Computed values

| crystal | method | shortest bond from adsorbate Ti to surface Si [Å] | shortest bond from adsorbate Ti to surface Ti [Å] | Ti-Cl bond length within the adsorbate [Å] |
|---|---|---|---|---|
| TiCl(ads) on TiSi2(021) (C49 structure, Si termination, a < c < b) | rev-vdW-DF2 | 2.51 | 2.87 | 2.22 |